r2SCAN+rVV10 gives Fm-3m Ni(111) on R-3 MgPSe3(0001) (remark: this method failed a lab check: work of separation) a work of separation W_sep of 1.25 J/m².

r2SCAN+rVV10 with HSE06 band edges predicts that Fm-3m NbN(100) on Pbcn MgTe2O5(110) (remark: this method failed a lab check: a barrier's change between two metals on one substrate) has a Φ_Bn of 1.66 eV and a Φ_Bp of 1.61 eV.

r2SCAN+rVV10 with HSE06 band edges predicts that P63mc CdS(11-20) on I41/a CaWO4(112) has a ΔE_v (CdS relative to CaWO4) of 1.95 eV and a ΔE_c (CdS relative to CaWO4) of -1.44 eV.

r2SCAN+rVV10 gives body-centered cubic tantalum(110)/tetragonal silver gallium selenide (101) (remark: this method failed a lab check: work of separation) a work of separation W_sep of 2.51 J/m².